According to r²SCAN, Pd5Ge [Cmmm] has an interband ε2 (0.5 eV) of 95, an interband ε2 (0.75 eV) of 62, an interband ε2 (1 eV) of 59, an interband ε2 (1.25 eV) of 40, an interband ε2 (1.5 eV) of 29 and an interband ε2 (2 eV) of 18. According to r²SCAN+rVV10, K3NaU3S8 [R-3m] has an electron effective mass of 4.50 electron masses. At the r²SCAN level, monoclinic Au6GaSb2 [C2/m] shows an electrons per atom (filled shells, Au 5d) of 9.7, a band centre from the Fermi level (filled shells, Au 5d) of -4.60 eV, an electrons per atom (filled shells, Ga 4s) of 1.5, a band centre from the Fermi level (filled shells, Ga 4s) of -6.06 eV, an electrons per atom (filled shells, Ga 4p) of 2.0 and a band centre from the Fermi level (filled shells, Ga 4p) of -4.29 eV. At the r²SCAN level, EuCu2Si2 [I4/mmm] shows a log moment slope with log volume of 0.04 and a hydrostatic bulk modulus of 100 GPa. Experiment gives it a bulk modulus of 108 GPa (polycrystal, 298 K, derived from Rayleigh wave modulus as 2 c_R, relation checked by LA phonon velocity, Brillouin scattering). At the r²SCAN level, cubic ZnGaCr4S8 [F-43m] shows a reflectance (450 nm) of 31 %, a reflectance (550 nm) of 30 %, a reflectance (633 nm) of 27 % and a reflectance (650 nm) of 26 %. According to r²SCAN, tetragonal MgRh2IrB [P4/mmm] has a states at Fermi level with spin-orbit coupling of 0.49 per eV per atom and a cohesive energy with spin-orbit coupling of 5.34 eV/atom. At the r²SCAN+rVV10 level, cubic Ba6Ga2NF [Fm-3m] shows an electrons per atom (filled shells, Ba 5p) of 6.0, a band centre from the Fermi level (filled shells, Ba 5p) of -14.08 eV, an electrons per atom (filled shells, Ga 4s) of 1.7, a band centre from the Fermi level (filled shells, Ga 4s) of -5.16 eV, an electrons per atom (filled shells, Ga 4p) of 3.2 and a band centre from the Fermi level (filled shells, Ga 4p) of -0.58 eV. According to HSE06, orthorhombic K2Ni3Se4 [Fmmm] has a computed band gap of 1.61 eV.